Computed values

We ran r2SCAN on Cr substituting for Zn (site 1 of 2) in 4H-ZnS [P63mc] (1 in 16) and found that its total magnetic moment per cell is 4 μ_B and its largest atomic spin magnetic moment is 3.476 μ_B.
We ran PBEsol+SOC on P substituting for O (P_O) (next to 2 Al and 2 Mg) in CaTi2O4-type MgAl2O4 (1 out of 40) and found that its total magnetic moment per cell is 1.001 μ_B, its largest atomic spin magnetic moment is 0.342 μ_B and its largest orbital moment magnitude on any atom is 0.002 μ_B.
We ran r2SCAN on Cd substituting for Al (site 2 of 4) in kyanite (Al2SiO5) [P-1] (1 in 8) and found that its total magnetic moment per cell is 1 μ_B and its largest atomic spin magnetic moment is 0.377 μ_B.
When F substituting for O in Fr2NiO2 [I4/mmm] (1 in 10) is calculated with HLE17, the total magnetic moment per cell is 9 μ_B and the largest atomic spin magnetic moment is 1.182 μ_B.
We ran r2SCAN+rVV10 on a neutral In vacancy (V_In) in rhombohedral InGaAl2O6 [R-3] (40-atom supercell) and found that its total magnetic moment per cell is 3 μ_B and its largest atomic spin magnetic moment is 0.321 μ_B.
We ran optB88-vdW on a neutral Cu interstitial defect (Cu_i) in rhombohedral KScTl2I6 [R3] (30-atom supercell) and found that its total magnetic moment per cell is 1 μ_B and its largest atomic spin magnetic moment is 0.308 μ_B.
When Bi substituting for Ge (Bi_Ge) (site 2 of 2) in monoclinic ordered Sn0.25Ge0.75O2 [C2] (1 out of 6) is calculated with PBEsol, the total magnetic moment per cell is 1 μ_B and the largest atomic spin magnetic moment is 0.251 μ_B.
When Hg substituting for Ga (Hg_Ga) (site 2 of 2) in rhombohedral In3Ga2As4Sb [R3m] (1 out of 8) is calculated with r2SCAN+D4 (remark: doubtful), the total magnetic moment per cell is 0.365 μ_B and the largest atomic spin magnetic moment is 0.039 μ_B.
We ran PBEsol on a neutral P vacancy (V_P) (site 5 of 7) in rhombohedral In6AlP7 [R3m] (42-atom supercell) (remark: doubtful) and found that its total magnetic moment per cell is 0.499 μ_B and its largest atomic spin magnetic moment is 0.052 μ_B.
When Bi substituting for Te (Bi_Te) in monoclinic Ba6S5Te [C2/m] (1 out of 4) is calculated with r2SCAN+D3(BJ)-ATM, the total magnetic moment per cell is 1 μ_B and the largest atomic spin magnetic moment is 0.565 μ_B.
We ran r2SCAN+D3(BJ) on Bi substituting for S (Bi_S) in orthorhombic MgCdSSe [Pmc21] (1 out of 8) and found that its total magnetic moment per cell is 1 μ_B and its largest atomic spin magnetic moment is 0.334 μ_B.
We ran r2SCAN on a neutral I vacancy (V_I) in tetragonal Ag2HgI4 [I-4] (35-atom supercell) and found that its total magnetic moment per cell is 1 μ_B and its largest atomic spin magnetic moment is 0.257 μ_B.